DFT results

AlFeF5 [Immm]
functional: RPBE
calculated band gap: 0.65 eV

AgIn [C2/m], (100) surface, 11.9 Å film
functional: r2SCAN
remark: doubtful: the cells may differ in a second way, such as a distortion that only some of them made, so their differences needn't come from the stated change
surface energy: 0.60 J/m2

Sn3TiS7Se [Cm], free-standing 2D crystal, 1 monolayer
functional: r2SCAN+D3(BJ)
cleavage energy: 0.30 J/m2

MgCo2S4 [Fd-3m]
functional: SCAN
remark: doubtful
hole mass (harmonic mean over directions): 1.165 m_e

AlGaInP3 [Imm2]
functional: PBE+D3(BJ)
remark: doubtful
mean electron mass: 0.17 m_e

ordered InBr0.5I0.5 [Amm2]
functional: PBE
remark: doubtful: it includes the strain energy of another functional's geometry
energy of formation: -0.63 eV/atom

MoN [P63/mmc], point defect Mn_Mo (site 1 of 2), 1 of 16 replaced
functional: r2SCAN
remark: doubtful: it includes the strain energy of another functional's geometry
substitution energy: 0.18 eV

ScNbSi4 [Amm2], (010) surface, 7.3 Å film
functional: PBE
density of states within about 0.2 eV of the Fermi level: 0.648 states/eV per atom

NiRuGe2 [Pmc21]
functional: PBEsol
energy of formation: -0.33 eV/atom

ordered ZnS0.5Se0.5 [P3m1], (11-20)-oriented surface, 3.9 Å slab
functional: PBEsol
mean distance to the nearest neighbour: 2.271 Å
distance between the film's outermost nuclei: 2.467 Å
shortest distance between two atoms: 2.237 Å

OsCuO3 [R-3c]
functional: r2SCAN
remark: doubtful: it includes the strain energy of another functional's geometry
energy of formation: -0.84 eV/atom

zinc blende AlP [F-43m]
functional: SevenNet-l3i5 (machine-learned potential)
energy of formation: -0.65 eV/atom
experiment: formation enthalpy -166.5 kJ/mol (single crystal, 298 K)